DFT-r2SCAN run on amorphous 1:4:1 indium-gallium-zinc oxide, Ga atom (bonded to 5 O at 1.91 to 2.04 Å), defect-free quenched configuration #5 (remark: such values missed their lab check; a learned potential made the glass) finished: quadrupole interaction constant C_Q of the ⁷¹Ga nucleus = -11.4 MHz, electric field gradient asymmetry parameter = 0.87
LAK on r²SCAN geometries run on amorphous indium-gallium oxide (1:5 In:Ga), Ga atom (bonded to 5 O; 2.63 Å from the defect) at an O vacancy holding one H (charge -1; as H on metal; the missing O was bonded to 1 In and 2 Ga; nearest metals Ga at 1.6 Å, In at 1.7 Å, Ga at 2.2 Å, Ga at 3.3 Å and In at 3.4 Å) (remark: such values missed their lab check; a learned potential made the glass; metals trap two of the electrons, and in HSE06 such forms are almost never as stable as charge +1; includes a lasting rearrangement of the glass) finished: quadrupole interaction constant C_Q of the ⁷¹Ga nucleus = 15.8 MHz
HSE06 on r²SCAN geometries run on amorphous Ga2O3, Ga atom (bonded to 5 O at 1.82 to 2.18 Å), defect-free, quenched sample 7 (remark: such values missed their lab check; a learned potential made the glass) finished: quadrupole interaction constant C_Q of the ⁷¹Ga nucleus = -21.5 MHz
LAK on r²SCAN geometries run on amorphous gallium-zinc oxide (5:1 Ga:Zn), Ga atom (bonded to 5 O; 3.55 Å from the defect) at interstitial H (charge -1; as H on metal; nearest metals Ga at 1.5 Å, Ga at 2.7 Å, Ga at 2.8 Å, Ga at 3.2 Å and Zn at 3.4 Å) (remark: such values missed their lab check; a learned potential made the glass; usually not the lowest form at this charge) finished: quadrupole interaction constant C_Q of the ⁷¹Ga nucleus = -26.0 MHz
HSE06 on r²SCAN geometries run on amorphous In-Ga oxide (In:Ga = 1:2), Ga atom (bonded to 4 O; 3.39 Å from the defect) at interstitial H (charge -1; as a hydroxyl; nearest metals Ga at 2.5 Å, Ga at 2.6 Å, In at 2.6 Å, Ga at 2.8 Å and In at 2.8 Å) (remark: such values missed their lab check; a learned potential made the glass; metals trap two of the electrons, and in HSE06 such forms are almost never as stable as charge +1; includes a lasting rearrangement of the glass) finished: quadrupole interaction constant C_Q of the ⁷¹Ga nucleus = -9.3 MHz
HSE06 on r²SCAN geometries run on amorphous 2:3:1 indium-gallium-zinc oxide, Ga atom (bonded to 5 O at 1.89 to 2.07 Å), defect-free quenched configuration #7 (remark: such values missed their lab check; a learned potential made the glass) finished: quadrupole interaction constant C_Q of the ⁷¹Ga nucleus = -21.2 MHz